Simulation summary

Compound, Case, Method, Remark, Result
the gas-phase abstraction Ni(tmeda)Cl2 + F → Ni(CH3N(CH2)CH2CH2N(CH3)CH3)Cl2 + HF, tmeda: tetramethylethylenediamine, ωB97X-D3(BJ), spin-contaminated, "doublet TS entropy relative to isolated reactants (T = 298 K, p = 1 bar) -145.6 J/(mol K); ZPE(TS) − ΣZPE(isolated reactants) for the doublet path -4.6 kJ/mol"
the gas-phase silylation W((CH3)3CN)2(N(CH3)2)2 + SiH4 → W((CH3)3CN)2(N(CH3)2)(SiH3) + HN(CH3)2, -, ωB97X-D3(BJ), -, "entropy of activation at 298 K with respect to the free reactants (singlet channel, 1 bar standard state) -149.9 J/(mol K); zero-point energy of the singlet transition state relative to the separated reactants 1.3 kJ/mol"
protonolysis reaction TaI5(g) + HBr(g) → TaBrI4(g) + HI(g), -, ωB97X-D3(BJ), -, "entropy of activation at 298 K with respect to the free reactants (singlet channel, 1 bar standard state) -146.5 J/(mol K); zero-point energy of the singlet transition state relative to the separated reactants -4.9 kJ/mol"
ligand redistribution WCl6(g) + GeH4(g) → WHCl5(g) + GeH3Cl(g), -, ωB97X-D3(BJ), -, "entropy of activation at 298 K with respect to the free reactants (singlet channel, 1 bar standard state) -129.6 J/(mol K); zero-point energy of the singlet transition state relative to the separated reactants 7.7 kJ/mol"
ligand redistribution CoCl2(g) + SiH2I2(g) → CoClI(g) + SiH2ClI(g), -, ωB97X-D3(BJ), -, "ΔS‡ at 298 K and 1 bar, quartet path, relative to separated reactants -159.9 J/(mol K); ZPE contribution to the activation enthalpy ΔH‡ from separated reactants, quartet path 2.3 kJ/mol"
the gas-phase protolysis SiHCl3 + PH3 → PH2SiHCl2 + HCl, -, ωB97X-D3(BJ), -, "entropy of activation at 298 K with respect to the free reactants (singlet channel, 1 bar standard state) -136.1 J/(mol K); zero-point energy of the singlet transition state relative to the separated reactants 0.3 kJ/mol"
the gas-phase abstraction Ga(C2H5)3 + Cl → Ga(CH3CH)(C2H5)2 + HCl, -, ωB97X-D3(BJ), -, "doublet TS entropy relative to isolated reactants (T = 298 K, p = 1 bar) -113.3 J/(mol K); ZPE(TS) − ΣZPE(isolated reactants) for the doublet path -13.8 kJ/mol"
the gas-phase abstraction ScCp2Cl + CH3 → ScCp2 + CH3Cl, -, ωB97X-D3(BJ), -, "doublet TS entropy relative to isolated reactants (T = 298 K, p = 1 bar) -140.7 J/(mol K); ZPE(TS) − ΣZPE(isolated reactants) for the doublet path 11.5 kJ/mol"
the gas-phase ligand exchange SiF2(CH2CH3)2 + Zn(C2H5)2 → SiF(CH2CH3)3 + Zn(C2H5)F, -, ωB97X-D3(BJ), -, "entropy of activation at 298 K with respect to the free reactants (singlet channel, 1 bar standard state) -208.1 J/(mol K); zero-point energy of the singlet transition state relative to the separated reactants 4.0 kJ/mol"
protonolysis reaction SiBr2(NH2)2(g) + NH3(g) → SiBr(NH2)3(g) + HBr(g), -, ωB97X-D3(BJ), -, "entropy of activation at 298 K with respect to the free reactants (singlet channel, 1 bar standard state) -157.8 J/(mol K); zero-point energy of the singlet transition state relative to the separated reactants -3.3 kJ/mol"
gas-phase protolysis Nb((CH3)3CN)(N(CH3)2)3 + (CH3)2NNH2 → Nb(CH3N(CH3)NH)((CH3)3CN)(N(CH3)2)2 + HN(CH3)2, -, ωB97X-D3(BJ), -, "entropy of activation at 298 K with respect to the free reactants (singlet channel, 1 bar standard state) -211.7 J/(mol K); zero-point energy of the singlet transition state relative to the separated reactants -2.6 kJ/mol"
the gas-phase protolysis MoCp2Cl2 + HCOOH → Mo(HCOO)CpCl2 + CpH, -, ωB97X-D3(BJ), -, "activation entropy ΔS‡ at 298 K and 1 bar (triplet pathway, relative to isolated reactants) -161.7 J/(mol K); ZPE(TS) − ZPE(separated reactants) for the triplet channel -17.3 kJ/mol"
ligand redistribution WO(CH3)F3(g) + Al(CH3)3(g) → WO(CH3)2F2(g) + Al(CH3)2F(g), -, ωB97X-D3(BJ) (ωB97X-V for some structures), -, "entropy of activation at 298 K with respect to the free reactants (singlet channel, 1 bar standard state) -194.7 J/(mol K); zero-point energy of the singlet transition state relative to the separated reactants 7.1 kJ/mol"